Formula, Space group, System, Method, Result
Ti₂Cu₃Ag₃, "Pmm2, no. 25", (001) plane strained biaxially by -1.2%, DFT-LDA, density of states within about 0.2 eV of the Fermi level 0.722 states/eV per atom
NaMg5, P6/mmm, -, DFT (PBEsol), density of states within about 0.2 eV of the Fermi level 0.403 states/eV per atom; shear modulus (Hill average) 18.15 GPa; Young's modulus (Hill average) 44.28 GPa; elastic constant C11 46.20 GPa; elastic constant C12 13.96 GPa; elastic constant C13 13.93 GPa
Pt₅Cd, "Cmmm, no. 65", -, rVV10, density of states within about 0.2 eV of the Fermi level 0.951 states/eV per atom
Zr2HgGa, P4/mmm, on the lattice of Zr2HgAl, TM, density of states within about 0.2 eV of the Fermi level 0.728 states/eV per atom; mean Fermi velocity 4.023 10⁵ m/s
LuCu₂Si, "Cmcm, no. 63", -, DFT (PBEsol), density of states within about 0.2 eV of the Fermi level 0.420 states/eV per atom
Sn₂SiPTe₂, "P4̄m2, no. 115", -, rVV10, density of states within about 0.2 eV of the Fermi level 0.553 states/eV per atom
Ti₂ZrSe₅Te, "P3m1, no. 156", -, DFT-LDA, density of states within about 0.2 eV of the Fermi level 0.270 states/eV per atom
TiSi2-type titanium digermanide, -, uniaxial strain ∥ [100]: +3%, r2SCAN-L, density of states within about 0.2 eV of the Fermi level 0.358 states/eV per atom
CuRuI₆, "C2/m, no. 12", -, rev-vdW-DF2, density of states within about 0.2 eV of the Fermi level 1.098 states/eV per atom
BaCoSn₃, "I4mm, no. 107", +1.2% shear deformation between [110] and [001], OFR2, density of states within about 0.2 eV of the Fermi level 0.533 states/eV per atom
SbAsSe, "P4/nmm, no. 129", -, DFT (PBEsol), density of states within about 0.2 eV of the Fermi level 0.344 states/eV per atom
YSc₂SnC, "P4/mmm, no. 123", -, hybrid DFT (HSE06), density of states within about 0.2 eV of the Fermi level 0.414 states/eV per atom; shear modulus (Hill average) 81.58 GPa; Young's modulus (Hill average) 192.7 GPa; elastic constant C11 221.5 GPa; elastic constant C12 53.94 GPa; elastic constant C13 34.88 GPa